| Compound | Symmetry | Case | Theory | Remark | Energy of formation [eV per atom] |
|---|---|---|---|---|---|
| MgHg2S3 | Cm | Cm site ordering | LDA | doubtful: it includes the strain energy of another functional's geometry | -0.68 |
| Nb2CoAl3 | R-3m | - | GGA-PBEsol | - | -0.44 |
| Mg3Hg2S4Se | I-4m2 | - | GGA-PBEsol | - | -0.91 |
| CuInSnSe4 | Imma | - | GGA-PBEsol | - | -0.38 |
| MnPdPtNi | Pmmm | - | vdW-DF2 | doubtful: it includes the strain energy of another functional's geometry | -0.11 |
| ScPd2Ni | P4/mmm | ferromagnetic | BEEF-vdW | doubtful: it includes the strain energy of another functional's geometry | -0.64 |
| Sc2CoGa | P4/mmm | - | HSE | doubtful: it includes the strain energy of another functional's geometry | -0.66 |
| Mg2Zn2TeS3 | Cm | - | HSE | - | -1.12 |